Ag₂Cu₃ intermetallic (P4/nmm), (001)-oriented surface, 16.4 Å slab by HSE06 => D(E) averaged from about 0.2 eV below to about 0.2 eV above EF 0.258 states/eV per atom
orthorhombic BeSiN2 (Pna21), (100) surface, 12.4 Å film by HSE06 => E_vac − E_CBM 2.7 eV
Zr₂PtPdCu₂In₂ (P4̄m2), neutral zirconium antisite on the platinum site, 32-atom host supercell by PBEsol => D(E) averaged from about 0.4 eV below to about 0.4 eV above EF 0.542 states/eV per atom
MgPtSn intermetallic (P6̄2m), (101̄0)-oriented surface, 4.3 Å slab by HSE06 (remark: doubtful: it includes the strain energy of another functional's geometry) => γ_surf 1.1 J m-2
ordered CdS₀.₂Se₀.₈ (I4̄) by r²SCAN => effective mass of electrons 0.10 m0
β-germanium nitride (P6₃/m), beryllium at the germanium position, sublattice concentration 1/18 by PET-OMat-S (machine-learned potential) => substitution energy E_sub 1.0 eV
Ga₄AlBN₄Bi₂ (Cm) by HSE06 => D(E) averaged from about 0.4 eV below to about 0.4 eV above EF 0.151 states/eV per atom
BaCdBiF, (100) film, about 9 Å thick (on the ordered crystal's own axes), with Sb for the outermost Bi by PBEsol => average nearest-neighbor distance ⟨dNN⟩ 2.684 Å, thickness between the outermost atoms 7.067 Å, separation between a replacement atom and the closest atom in the rest of the thin film 2.764 Å